Simulation summary

We ran HSE on ZnBi2O6 (P-31m, No. 162) and found that its computed smallest direct band-gap energy E_g,dir is 1.16 eV. Measurements on ZnBi2O6 (P42/mnm) find an optical gap of 1.7 eV (diffuse reflectance).
We ran r²SCAN on Zn2P2O7 (P21/c) and found that its computed smallest direct band-gap energy E_g,dir is 5.11 eV.